When HgO (R3m) is calculated with r²SCAN (remark: without LO-TO splitting), the maximum zone-center phonon frequency (no LO-TO splitting) is 290 cm-1.
When B₂NP (P4̄m2, #115) is calculated with rSCAN, the average electron effective mass is 0.31 m_e.
When vanadium iron oxide (VFeO₃) (R3c, #161) is calculated with BEEF-vdW, the DOS within ~0.4 eV of E_F is 0.980 states/eV per atom, the degree of spin polarisation around E_F is 0.45 %, the largest local spin magnetic moment μ_spin is 3.611 μ_B and the mixing enthalpy with respect to R3̄c Fe₂O₃ and R3̄c V₂O₃ is -46.89 meV/atom.
When Cd3Se2Te (P3m1) is calculated with rSCAN, the V/N is 31.0 Å³ per atom.
When the Ag-Ni-Sn compound AgNi₂Sn (P4/mmm, #123) is calculated with PET-OMat-S (machine-learned potential), the formation enthalpy is -0.02 eV/atom.
We ran GGA-PBEsol on Sr₃Sc₂Li₂O₅Se₂ (I4/mmm, #139) and found that its Debye temperature from elastic wave velocities is 431.3 K.
We ran HSEsol on copper mercury lead sulfide (Cu₂HgPbS₄) (I4̄2m, #121) (+2% equibiaxial strain in (001)) (remark: without LO-TO splitting) and found that its maximum zone-center phonon frequency (no LO-TO splitting) is 324 cm-1.
We ran GGA-PBEsol on niobium tungsten molybdenum carbide (NbWMoC₃) (Amm2, #38) (remark: without LO-TO splitting) and found that its maximum zone-center phonon frequency (no LO-TO splitting) is 652 cm-1.
We ran MACE-MPA-0 (machine-learned potential) on AgAlSiS₄ (I4̄, #82) and found that its V/N is 22.4 Å³ per atom.
We ran r²SCAN+SOC on Hf5TiS6 (P-62m) (-1% biaxial strain in the (0001) plane) and found that its V/N is 16.5 Å³ per atom.
We ran HSEsol on platinum nickel silicide (PtNiSi) (P3m1, #156) (under uniaxial strain of +1.2% in the [11̄00] direction) and found that its V/N is 13.0 Å³ per atom.
We ran GGA-PBEsol on SnSi7C8 (F-43m) and found that its static k value is 11.0.
We ran PET-OMAD-S (machine-learned potential) on magnesium copper silicide (MgCuSi) (P4/nmm, #129) and found that its V/N is 15.5 Å³ per atom.
When fluorite-type CoSi2 (Fm-3m) (+6.75% shear strain between [110] and [001]) is calculated with GGA-PBEsol, the lowest zone-center optical phonon frequency (negative if imaginary) is 321.6 cm-1.
We ran evGW0@r²SCAN on scandium zinc tin oxide (Sc₂ZnSnO₆) (R3, #146) and found that its calculated bandgap energy is 5.37 eV.
When the Ta-Pd-Zn compound Ta₃PdZn₂ (P4/mmm, #123) is calculated with r²SCAN, the DOS within ~0.4 eV of E_F is 0.799 states/eV per atom and the highest Gamma-point phonon wavenumber of the calculated cell is 215.2 cm-1.
When LuInS2 (R3m) is calculated with PET-OMAD-S (machine-learned potential), the formation enthalpy is -1.28 eV/atom.
We ran r²SCAN on CaTiPt2Ga (I-4m2) and found that its DOS within ~0.2 eV of E_F is 0.834 states/eV per atom.
When tin silicide (SnSi₂) (Imma, #74) (at p = 0.5 GPa) is calculated with GGA-PBEsol, the calculated bandgap energy is 0.00 eV.
When Ta2GaC (R3m) is calculated with HSE (remark: without LO-TO splitting), the maximum zone-center phonon frequency (no LO-TO splitting) is 684 cm-1.
We ran GGA-PBEsol on HfV5 (Cmmm) (on the lattice of NbV5) and found that its DOS within ~0.2 eV of E_F is 1.653 states/eV per atom, its direction-averaged Drude plasma frequency is 5.615 eV and its directionally averaged resistivity–mean free path product is 5.311 10⁻¹⁶ Ω m².
When YCuSn (P4/nmm) is calculated with r²SCAN-L, the V/N is 22.1 Å³ per atom.
We ran r²SCAN on the Nb-Pd compound NbPd₂ (Immm, #71) and found that its formation enthalpy is -0.45 eV/atom.
When CdZn₅S₄Se₂ (P3m1, #156) (sheared by +3.38% between the [112̄0] and [11̄00] axes) is calculated with HSE, the calculated direct gap E_g,dir is 1.748 eV, the strain energy per atom is 2.201 meV/atom and the shear stress σ_s is 0.954 GPa.